Calculated properties

Formula	Case	Functional	Remark	Zero-point energy correction to the forward activation energy, with hydrogen [eV]	ZPE correction to the forward barrier (D) [eV]	Zero-point shift of the backward barrier, protium [eV]	ΔE_ZPE,rev (D) [eV]	Zero-point energy of the products minus that of the reactants, with hydrogen [eV]	Zero-point vibrational energy (ZPVE) correction to the energy of reaction, deuterium case [eV]
O vacancy near the nitrided SiO2/4H-SiC interface (polar faces)	5.6 Å into the amorphous SiO2 from interface 1, the Si face, (0001), of 4H-SiC against nitrided SiO2, total charge +1, reaction: Si-H-Si → Si-Si + H on a nearby anion	r2SCAN	one path at one site in one model; only H's modes are counted; not checked against measurements	-0.056	-0.040	-0.100	-0.071	0.044	0.031
O vacancy near the o-HfO2(100)/a-SiO2 interface	5.0 Å into the amorphous SiO2 from interface 1, total charge 0, reaction: Si-Si + a free H atom → Si• + H-Si, or a bridge of H	r2SCAN	one path at one site in one model; an end point may not be fully relaxed; may include a change elsewhere in the stack; the start is hardly a minimum; only H's modes are counted; not checked against measurements	0.001	0.001	-0.206	-0.146	0.207	0.146